First-principles data

Within PBE, Cd<sub>3</sub>NiS<sub>4</sub> in Amm2 is found to have a crystallographic density D<sub>x</sub> of 4.590 g/cm3, a nearest-neighbor distance averaged over all atoms of 2.413 Å, an a of 4.098 Å, a cell length b of 8.142 Å, a cell parameter along the c axis of 11.37 Å and an average Ni-site bond length (4 nearest neighbors) of 2.316 Å.